Calculated properties

[PBE0-D3(BJ) on r²SCAN+rVV10 geometries] Nb2O5 (amorphous), reaction Nb-O + H2 → Nb-H + H-O of one molecule with one Nb-O bond, minimum over the sampled bonds of this type (remark: barely checked against measurements; a learned potential made the glass; probably about 0.2 eV too low, to judge by coupled cluster on molecules; the search is unsure in glasses with a metal; reducing the cations instead may be far more favourable; the attacked bond doesn't fully break): energy of the transition state with respect to the separated reactants (free molecule and glass) = 0.66 eV
[PBE0-D3(BJ) on r²SCAN+rVV10 geometries] In2O3 (amorphous), reaction In-O + NH3 → In-NH2 + H-O of one molecule with one In-O bond, for one 2.16 Å In–O linkage taken as typical, its attacked In having 6 bonds to O and its outgoing O bridging 4 In at 100°, 110° and 127° to the linkage (remark: barely checked against measurements; a learned potential made the glass; other bonds change too; probably about 0.2 eV too low, to judge by coupled cluster on molecules; the search is unsure in glasses with a metal): energy of the transition state with respect to the separated reactants (free molecule and glass) = 2.31 eV
[rev-vdW-DF2//r²SCAN+rVV10] a-Si3N4 (4.3 F nm⁻², 4.3 NH nm⁻²), etch step (*N)3SiF + Cl(g) → (*N)2SiClF + *N• (Cl• breaking the Si-N back bond, from the Si side), Si centre, initial bonds to F/N/N/N of 1.58/1.73/1.77/1.80 Å, 1.80 Å bond ruptured, surface supercell of 1.16 nm² (remark: r2SCAN+rVV10 missed its lab check on barriers; a barrierless path may exist; a lower path may exist; for an etchant aimed at that atom, though a free one may go elsewhere; its edge-sharing tetrahedra may be unusually reactive; one patch of a glass that a learned potential made; one site of one small amorphous model; semilocal DFT tends to lower or remove radicals' barriers; the surface is metastable, as it has a lower form; without the halogen atom's spin-orbit coupling): E_TS (relative to separated reactants) = -0.28 eV
[r²SCAN+rVV10] SnO2 (amorphous), reaction Sn-O + H2O → Sn-OH + H-O of one molecule with one Sn-O bond, mean of representative bonds, n = 3 (remark: barely checked against measurements; a learned potential made the glass; probably about 0.2 eV too low, to judge by coupled cluster on molecules; the search is unsure in glasses with a metal; many such bonds gave no path; at some sites the attacked bond doesn't fully break; at some sites it includes a lasting rearrangement of the glass): energy of the transition state with respect to the separated reactants (free molecule and glass) = 1.87 eV